## ordered Ge₀.₅Si₄.₅C₂ (Cm)
DFT (r2SCAN) results
shortest distance from C to its first shell of neighbours: 1.896 Å
longest distance from C to its first shell of neighbours: 2.053 Å

## SnSi4C5 (Cm)
DFT (PBEsol) results
shortest distance from C to its first shell of neighbours: 1.856 Å
longest distance from C to its first shell of neighbours: 2.153 Å